* ReLa2LiO6 (space group P2_1/c), neutral O monovacancy (site 2 of 3), 40 atoms per supercell: MS0 total spin magnetic moment of the cell 8 Bohr magnetons, largest single-site spin moment (m_max) 2.083 Bohr magnetons
* GdTe2 (100) surface (space group P4/nmm), thickness t = 11.0 Å: PBEsol E_surf 0.62 J/m²